Calculated properties

[HSE06] Ag7AsSe2S4 (P213): calculated band gap = 1.31 eV
[r2SCAN+rVV10] Sn2Nb5Te2 (C2/m): calculated band gap = 0.00 eV